Simulation summary

When the Al₀.₉₃₇₅Ga₀.₀₆₂₅As₀.₉₃₇₅Sb₀.₀₆₂₅/Al₀.₆₈₇₅Ga₀.₃₁₂₅As₀.₈₇₅Sb₀.₁₂₅ interface on a (001) GaAs substrate is calculated with HSE06 + spin-orbit coupling, the electron barrier from the first layer into the second is 0.100 eV, the hole barrier from the first layer into the second is -0.262 eV, the computed first layer's gap is 1.788 eV and the computed second layer's gap is 1.626 eV.
When monoclinic tungsten trioxide-type WO₃ (1̄01) with a Be (0001) overlayer is calculated with r2SCAN+rVV10 (remark: this method failed its lab check), the work of separation is 1.09 J/m², the work of adhesion (at most twice the metal's surface energy) is 1.09 J/m² and the contact angle is 117 degrees.
We ran r2SCAN+rVV10 with HSE06 band edges on A-type sesquioxide-type La₂O₃ (0001) with an Al₃Sc (111) overlayer and found that its electron barrier is 1.23 eV.
We ran r2SCAN with HSE06 band edges on the crystalline Ru₃Hf/a-HfO₂ interface (remark: a learned potential made the glass; doubtful) and found that its hole barrier is 3.755 eV.
We ran r2SCAN+rVV10 with HSE06 band edges on GaSe on GaS and found that its electron barrier from the lower sheet into the upper is 0.182 eV.
We ran r2SCAN+rVV10 with HSE06 band edges on an orthorhombic P (010)/tetragonal TeO₂ (101) heterostructure and found that its valence offset (film less substrate) is 2.54 eV and its conduction offset (film less substrate) is -1.20 eV.
We ran r2SCAN on the AlCo/a-ZrO₂ interface (remark: a learned potential made the glass) and found that its work function of the parted electrode is 4.176 eV and its unrelaxed work of separation is 2.414 J/m².
We ran r2SCAN with hybrid band edges on the a-Be₀.₅Lu₀.₅O₀.₇₆N₀.₃₃/Si interface (remark: a learned potential made the glass; this method failed its lab check) and found that its electron barrier is 1.691 eV and its hole barrier is 1.682 eV.
We ran HSE06 + spin-orbit coupling on the HgCdSe (37.5% Hg)/HgCdSe (6.25% Hg) interface on a (001) GaSb substrate and found that its electron barrier from the first layer into the second is 0.370 eV, its hole barrier from the first layer into the second is 0.186 eV, its computed first layer's gap is 0.705 eV and its computed second layer's gap is 1.260 eV.
When a tetragonal MgGeP₂ (100)/hexagonal GaN (112̄0) heterostructure is calculated with r2SCAN+rVV10 with HSE06 band edges, the valence offset (film less substrate) is 2.10 eV and the conduction offset (film less substrate) is 0.99 eV.
When P63mc AlN(10-10) on P63/mmc Co(10-11) is calculated with r2SCAN+rVV10 (remark: this method missed its lab check), the electronic permittivity of the film along the normal is 4.20.
We ran r2SCAN with hybrid band edges on the a-Ta₀.₆Ge₀.₄O₂.₃/Ge interface (remark: a learned potential made the glass; this method failed its lab check) and found that its electron barrier is 1.838 eV and its hole barrier is 3.802 eV.
When cubic HfC (100) on a rhombohedral CaPdF₆ (112̄0) substrate is calculated with r2SCAN+rVV10 with HSE06 band edges (remark: this method failed a lab check: a barrier's change between two metals on one substrate), the electron barrier is 0.63 eV and the hole barrier is 3.81 eV.
We ran r2SCAN with hybrid band edges on the a-Nd₀.₇Al₀.₃O₁.₀₉N₀.₂₇/InGaSb₂ interface (remark: a learned potential made the glass; this method failed its lab check; 4f levels left out) and found that its electron barrier is 2.361 eV and its hole barrier is 1.483 eV.
We ran r2SCAN+rVV10 on cubic FeCo (110) on cubic MgAl₂O₄ (110) and found that its shortest distance across is 1.85 Å and its interface dipole is 0.52 eV.
When amorphous Ga0.6La0.4O1.5 on GaN is calculated with dielectric-dependent PBE0 (remark: a learned potential made the glass), the computed insulator gap is 5.196 eV.
We ran r2SCAN+rVV10 with HSE06 band edges on an orthorhombic SnS (100)/tetragonal PbTiO₃ (210) heterostructure and found that its valence offset (film less substrate) is 0.89 eV and its conduction offset (film less substrate) is -0.74 eV.
When the Ge/ZnMgSe (81.25% Zn) interface on a (110) Ge substrate is calculated with HSE06 + spin-orbit coupling (remark: this method failed a lab check: barrier for electrons), the electron barrier from the first layer into the second is 0.095 eV.
When amorphous SiO2/largely crystalline HfO2 with an oxide layer of 75% Al and 25% Lu is calculated with r2SCAN with HSE06's opening (remark: a learned potential made the glass), the computed slab gap is 4.972 eV.
When rhombohedral AlF₃ (101̄4) on cubic Si (110) is calculated with r2SCAN+rVV10, the work of separation is 0.79 J/m², the shortest distance across is 1.76 Å and the interface dipole is 1.26 eV.
When Fm-3m HfN(100) on I4/mmm Ca2ZnN2(001) is calculated with r2SCAN+rVV10 with HSE06 band edges (remark: this method failed a lab check: a barrier's change between two metals on one substrate), the electron barrier is 0.55 eV and the hole barrier is 1.05 eV.
When cubic HoHg (100) on a tetragonal Sr₃SiO₅ (101) substrate is calculated with r2SCAN+rVV10 with HSE06 band edges (remark: this method failed a lab check: a barrier's change between two metals on one substrate; 4f levels left out), the electron barrier is 1.48 eV and the hole barrier is 4.13 eV.
When P in place of Si at the interface of β-Si3N4 on Si(111) (1.95×10¹⁴ per cm²) is calculated with r2SCAN (remark: another sort of site lies lower; a nearly equal site gives another shift; an idealized interface; this method failed its lab check), the segregation energy (from the interior of Si) is -0.19 eV and the potential step from the dopant (rise of Si3N4's bands against Si's) is 0.05 eV.
We ran r2SCAN+rVV10 with HSE06 band edges on tetragonal Mo₅Si₃ (110) on a trigonal GeO₂ (101̄1) substrate (remark: this method failed a lab check: a barrier's change between two metals on one substrate) and found that its electron barrier is 0.44 eV and its hole barrier is 4.99 eV.
When MgAu on GaN(000-1) is calculated with r2SCAN, the interface energy is 1.21 J/m².
When the a-Hf₀.₈Mg₀.₂O₁.₃₁N₀.₃₃/GaN interface is calculated with r2SCAN (remark: a learned potential made the glass), the insulator density is 8.489 g/cm³ and the insulator's optical permittivity is 4.577.
We ran r2SCAN+rVV10 with HSE06 band edges on a hexagonal NaO (101̄0)/cubic C (110) heterostructure and found that its valence offset (film less substrate) is -1.36 eV and its conduction offset (film less substrate) is -2.69 eV.
We ran r2SCAN+rVV10 with HSE06 band edges on cubic NbC (100) on a triclinic HfZrO₄ (001) [baddeleyite (001)] substrate (remark: this method failed a lab check: a barrier's change between two metals on one substrate) and found that its electron barrier is 1.26 eV and its hole barrier is 4.11 eV.
We ran r2SCAN with HSE06 band edges on the crystalline CdW/a-HfO₂ interface (remark: a learned potential made the glass; doubtful) and found that its hole barrier is 4.145 eV.
When the In₀.₁₈₇₅Al₀.₁₂₅Ga₀.₆₈₇₅Sb/In₀.₈₁₂₅Ga₀.₁₈₇₅As₀.₄₃₇₅Sb₀.₅₆₂₅ interface on a (001) AlSb substrate is calculated with HSE06 + spin-orbit coupling, the electron barrier from the first layer into the second is -0.578 eV, the hole barrier from the first layer into the second is 0.103 eV, the computed first layer's gap is 0.576 eV and the computed second layer's gap is 0.101 eV.
We ran r2SCAN+rVV10 on anti-CdI2-type Ta₂C (0001) with a Zn (0001) overlayer and found that its work of separation is 3.43 J/m², its work of adhesion (at most twice the metal's surface energy) is 1.15 J/m², its contact angle is 0 degrees and its spacing is 2.12 Å.
When the BaZrO₃/BiLu₀.₂₅Y₀.₇₅O₃ interface on a (001) BaZrO₃ substrate is calculated with a dielectric-dependent hybrid + spin-orbit coupling (remark: this method failed a lab check: barrier for electrons), the electron barrier from the first layer into the second is -0.419 eV.